| Formula | Case | Method | Remark | Δω_harm (H→D at the defect) [cm⁻¹] | Harmonic H/D frequency ratio with the defect's H replaced by D |
|---|---|---|---|---|---|
| zinc-blende AsGa | O-H pair (O_As–Hᵢ), charge 0, C3v symmetry, local vibrational mode: the highest of 4, mainly a stretch of Ga-H | r2SCAN | the cell may be too small | -603.1 | 1.406 |